Simulation summary

Task: estimate the PBEsol result for TiV₂ [#227].
Answer: volume 14 Å³ per atom

Q: What does PBE give for VNb2TaC4 [R3m] (+0.5% uniaxial strain along [0001])?
A: The density of states within about 0.2 eV of the Fermi level is 0.406 states/eV per atom, the energy relative to the unstrained cell is 0.340 meV/atom and the uniaxial stress, positive in tension is 2.178 GPa.

Task: estimate the TPSS result for KScHf₂O₆ [#38].
Answer: hole mass (harmonic mean over directions) 1.752 m_e

Task: estimate the PBE result for PbCdO₂ [#123].
Answer: density of states at the Fermi level 0.092 states/eV per atom